Simulation summary

Compound & Symmetry & Case & Theory & Remark & Result \\
\hline
aqueous conversion of [Ga(C3H4N2)2(OH)(H2O)3]²⁺ (octahedral, singlet, ligand bound by 2 ring N, protonated at ring N ×2) to [Ga(C3H4N2)2(OH)(H2O)2]²⁺ (trigonal bipyramidal, singlet, ligand bound by 2 ring N, protonated at ring N ×2) & - & balanced by liquid water; ligand, in any protonation state: pyrazole & ωB97M-V/SMD//B3LYP-D4 with no outer waters & not checked against measurements & standard Gibbs energy change at 25 °C 13.0 kJ/mol \\
near-interface V_O plus H for Al$_2$O$_3$ on As-terminated In$_{0.5}$Ga$_{0.5}$As(001) & - & in amorphous Al$_2$O$_3$, 1.0 Å from interface 1, where the upper (001) face of In$_{0.5}$Ga$_{0.5}$As, terminated by As, meets Al$_2$O$_3$ & HISS & one site in one model; the same calculation in HSE06 missed its lab check & transition level above valence band of In0.5Ga0.5As (+1/-1) 0.63 eV \\
gas-phase abstraction Ni(Me-amd)2 + OH → Ni(CH3NC(CH3)NCH2)(Me-amd) + H2O & - & Me-amd: N,N'-dimethylacetamidinate & ωB97M-V//ωB97X-D3(BJ) & this method missed its lab check on transition metals' reaction enthalpies; spin-contaminated & reaction enthalpy at 298 K -147.7 kJ/mol; Gibbs energy of reaction at 100 °C and 1 bar -155.4 kJ/mol; Gibbs energy of reaction at 200 °C and 1 bar -157.8 kJ/mol; Gibbs energy of reaction at 300 °C and 1 bar -160.3 kJ/mol; Gibbs energy of reaction at 400 °C and 1 bar -162.8 kJ/mol \\
(2×1) phase of H-covered Ge(001) & - & reaction BCl3(g) + H* → BCl2* + HCl(g) (exchange with a surface group; the two bonds swap partners) at a surface Sn atom next to Ge, periodic surface cell, 2.56 nm² & ωB97M-V//r2SCAN+rVV10 with a CCSD(T) cluster correction & not checked against measurements & activation barrier (from the adsorbed state) 1.63 eV; transition-state energy (relative to the separated reactants) 1.27 eV; reverse barrier (from the adsorbed products) 1.01 eV; overall barrier (largest rise from any state to a later one, desorption included) 1.63 eV \\
the reaction CH3CH2I* → C2H5* + I* on Ir(111) precovered with 7.8 Cl per nm² & - & 1.03 nm² cell & harmonic transition-state theory on RPBE//rev-vdW-DF2 & the barrier may be too high, as the path starts above the reactants' lowest state; the layer rearranges into a higher form than its reference, and a lower one may exist; the search may have missed a lower arrangement of the layer; a lower path, on which other bonds change too, may exist; the reactant is unbound in this method, so this means little & log10 of the forward rate constant in s⁻¹ (200 °C) -8.3; log10 of the forward rate constant in s⁻¹ (300 °C) -4.6; log10 of the forward rate constant in s⁻¹ (400 °C) -1.9 \\
perovskite CaTiO3 with 2 Na for Ca and 1 O vacancy in 8 formula units & - & lowest arrangement found, stress-free, space group P1, pseudocubic axes a ≤ b ≤ c & PBEsol on r2SCAN+rVV10 geometries & this method missed its lab check & optical permittivity along a 5.92; optical permittivity along b 5.79; optical permittivity along c 5.65 \\
gaseous Cr(C2H4)(CO)4 & - & name: tetracarbonyl(ethylene)chromium & B2GP-PLYP-D3(BJ)//ωB97X-D3(BJ) & not checked against measurements; this method's vertical and adiabatic electronic energies are in an impossible order, so at least one is poor & vertical ionization energy 8.62 eV \\
short-circuited TiN(111)/Al$_{0.67}$Sc$_{0.33}$N(0001)/TiN(111) capacitor with a wurtzite film and Ti-terminated electrodes & - & 8 cation planes thick, ordered alloy with zigzag chains of the rarer cation, rock-salt TiN strained to fit the film, single domain, with Ga in place of all the outermost cations at its top interface & r2SCAN+rVV10 & not checked against measurements; the electrode is strained by up to 5.6%; an interface reacted; carriers spilled into the film in r2SCAN+rVV10, so barriers and fields reflect a pinned band edge, not the interface; such voltages were far off in lab checks, mostly with the wrong sign & built-in voltage (top electron barrier minus bottom, at zero displacement field) -1.14 V \\
thermal ALD of HfSi on Si-terminated HfSi(210) (axes b < c < a) from Hf(N(CH3)2)3Cp, then SiH4, then H2 & - & doses: 10 Pa for 2 s then 100 Pa for 10 s then 100 Pa for 10 s, with 5 s purges & a mean-field microkinetic model on r2SCAN+rVV10//rev-vdW-DF2 (worse than guessing on published processes) & this model missed its lab check; the model has no sink for the precursor's carbon, so any that stays limits growth; no growth of HfSi, with solid Si3N4 favoured; that may be false, as this functional puts deposition too far uphill & net Hf growth per cycle (300 °C) 0.00 atoms/nm²; net Si growth per cycle (300 °C) 0.00 atoms/nm²; net Hf growth per cycle (400 °C) 0.00 atoms/nm²; net Si growth per cycle (400 °C) 0.00 atoms/nm² \\
pristine Ru(0001) slab & - & gain peak (mostly the C-H stretch of CH3 bonded to C; the lower in wavenumber of 2 such) in the infrared difference spectrum (after less before, reacting groups only, field normal to the surface, 20 cm-1 line width) of the step AlMe2(OiPr) → AlMe(OiPr)* + Me*, supercell cross-section 1.0 nm² & r2SCAN+rVV10 & such values missed their lab check in r2SCAN+rVV10; the product may have lower forms & harmonic wavenumber 2897 cm-1 \\
the aqueous cleavage of the Si-Si bond of Si(OH)3-SiH2BH3⁻ (a cluster model of boron-doped silicon) by OH⁻ & - & 3 further explicit waters, etchant at 1 mol/L, associative path & r2SCAN-D4/SMD//B3LYP-D4 & this method missed its lab check; the change with temperature is unreliable; continuum solvation is poor at so high a charge & log10 of the Eyring rate per bond in s⁻¹ (80 °C, 1 mol/L of etchant) -0.4 \\
insertion MoOCl$_3$(g) + SiF$_2$(g) → MoO(SiClF$_2$)Cl$_2$(g) & - & - & PW6B95-D3(BJ)//ωB97X-D3(BJ) & the same calculation in ωB97M-V missed its lab check on activation energies & transition-state enthalpy at 298 K (relative to the separated reactants, doublet path, step 2 of 2) -112.9 kJ/mol \\
3C-SiC (F-43m) with Pb on 3.12% of the Si sites (1.5×10²¹ cm⁻³) & - & periodic array of neutral dopants, at the undoped r2SCAN lattice, no spin-orbit coupling & HSE06 on r2SCAN geometries & not checked against measurements & shift on doping of the lowest level into which the valence band edge splits -0.652 eV; spectral weight of the lowest level into which the valence band edge splits 10 %; shift on doping of the second-lowest level into which the valence band edge splits 0.055 eV; spectral weight of the second-lowest level into which the valence band edge splits 86 % \\
a-InGaZnO (In:Ga:Zn = 5:1:6) & - & O atom (bonded to 1 In, 1 Ga and 1 Zn; 2.08 Å from the defect) at interstitial H (charge -1; as a hydroxyl; nearest metals In at 2.7 Å, Zn at 2.7 Å, Ga at 2.8 Å, Zn at 2.8 Å and Zn at 3.3 Å) & r²SCAN & such values missed their lab check; a learned potential made the glass; it may ionize in a larger cell; metals trap two of the electrons, and in HSE06 such forms are almost never as stable as charge +1 & quadrupole coupling C_Q of ¹⁷O 4.30 MHz; field-gradient asymmetry η 0.52 \\
C-type Y$_2$O$_3$ & - & Si$_\text{Y}$-V$_\text{O}$, q = +3, 6-fold coordinated Y site, host Y–O bond lengths 2.25–2.33 Å & r²SCAN & such values missed their lab check & initial-state O 1s binding-energy shift from the perfect crystal (one atom 1.5 Å from the defect's centre) 1.51 eV; initial-state O 1s binding-energy shift from the perfect crystal (one atom 1.7 Å from the defect's centre) 1.53 eV; initial-state O 1s binding-energy shift from the perfect crystal (one atom 1.9 Å from the defect's centre) 1.67 eV; initial-state O 1s binding-energy shift from the perfect crystal (one atom 2.9 Å from the defect's centre) 1.56 eV; initial-state O 1s binding-energy shift from the perfect crystal (one atom 3.3 Å from the defect's centre) 1.04 eV; initial-state O 1s binding-energy shift from the perfect crystal (one atom 3.4 Å from the defect's centre) 0.11 eV \\
MgZnO$_2$ (Pmc21) with 6.25% of the Mg sites occupied by Ce (1.3×10²¹ cm⁻³) & - & periodically doped ordered alloy, neutral impurities, r2SCAN cell parameters from before doping, excluding SOC & HSE06 on r2SCAN geometries & not checked against measurements & band velocity relative to the undoped band's (corrected for the array's band folding, at the Fermi surface) 1.01; spectral weight kept by the unfolded band (at the Fermi surface) 94 %; share of the band on Ce (at the Fermi surface) 3.7 %; share of the band on the replaced atom before doping (at the Fermi surface) 0.6 % \\
Si$_{28}$B$_6$P$_4$O$_{75}$ glass (a borophosphosilicate with Si, B and P in the atomic proportions 14:3:2) & - & reaction B-O + HBr → B-Br + H-O of one molecule with one B-O bond, at one 1.37 Å bond picked for a low transition state, with the attacked B bonded to 3 O, and the leaving O to 1 B and 1 Si at an angle of 118° to the bond, before the molecule comes & r2SCAN+rVV10 & the glass is a bond-switching model & Bader charge of the attacked B 2.41 e; Bader charge of the leaving O -1.61 e \\
interstitial H near the amorphous SiO$_2$/β-Ga$_2$O$_3$(010) interface & - & 1.6 Å inside a-SiO$_2$ from interface 2, coordinated by 1 O (q = +1) or 1 Ga (q = -1) & HSE06 & one site in one model; its depth differs with its charge & net spin moment (charge state -1) 0.00 μB; length of the H atom's shortest bond, to Ga (charge state -1) 1.535 Å; intrinsic atomic orbital (IAO) charge of the H atom (charge state -1) -0.12 e \\
2H-MoS$_2$ & P6$_3$/mmc & Cl$_\text{S}$-O$_\text{S}$, 2H polytype, at the measured lattice, charge 0, Cs symmetry, local vibrational mode: the 2nd highest of 3 & r²SCAN & - & harmonic wavenumber 506 cm-1; harmonic wavenumber (¹⁸O in place of ¹⁶O at the defect's O) 482 cm-1 \\
a-InGaO (In:Ga = 1:2) & - & Ga atom (neighbours O at 1.82, 1.88, 1.91 and 1.92 Å; nearest metal Ga at 2.99 Å; 2.25 Å from the defect) at an O vacancy (charge +2; the missing O was bonded to 3 Ga; nearest metals Ga at 2.0 Å, Ga at 2.1 Å, Ga at 2.2 Å, In at 3.2 Å and Ga at 3.7 Å) & HSE06 on r2SCAN geometries & such values missed their lab check; a learned potential made the glass; includes a lasting rearrangement of the glass & quadrupole coupling C_Q of ⁷¹Ga 34.1 MHz; field-gradient asymmetry η 0.57 \\
aluminum (110) (clean starting surface, added bromine coverage 2.2 nm⁻²) & - & recoil ejection of Br from the surface, outermost Br coordinated to 1 Al of the surface, kicked straight out along the normal, lateral cell area 0.90 nm², 0 K & PBEsol on r2SCAN geometries & the same calculation in r2SCAN missed its lab check on differences between elements' cohesive energies & frozen-atom removal energy (to take neutral Br far away with every atom frozen) 3.41 eV \\
Ge dangling bond (backed by three Si) with added Cl near the interface of SiO2 on relaxed Si0.75Ge0.25(001) & - & 0.6 Å from interface 2 on the Si$_{0.75}$Ge$_{0.25}$ side & HISS & one site in one model; the site was built around H, so may be tight; a lower structure may be missing; not checked against measurements & binding energy (positive if bound) relative to a free Cl atom (charge 0 before and after) 3.14 eV; binding energy (positive if bound) relative to a free Cl atom (Fermi level at the VBM of Si0.75Ge0.25) 3.14 eV; binding energy (positive if bound) relative to a free Cl atom (Fermi level at mid-gap of Si0.75Ge0.25) 3.14 eV; binding energy (positive if bound) relative to a free Cl atom (Fermi level at the CBM of Si0.75Ge0.25) 2.50 eV \\
polar Pca2₁ HfO$_2$ with cation-site fractions of 6.25% Al and 6.25% Ta & - & (001) film with ε$_{xx}$ = ε$_{yy}$ = -2% in the film plane, one Hf$_{28}$Al$_2$Ta$_2$O$_{64}$ SQS supercell, all polar units switched together via the tetragonal phase & LDA & the same calculation in r2SCAN+rVV10 missed its lab check; real films switch at far lower fields & intrinsic coercive field from the path's steepest slope (forward) 29.4 MV/cm; intrinsic coercive field from the path's steepest slope (backward) 17.5 MV/cm \\
cyclo[CH(O)CHCHCHCHCH]* → C$_6$H$_6$* + O* on W(110) & - & - & RPBE//rev-vdW-DF2 & - & activation barrier from the adsorbed reactant 0.23 eV \\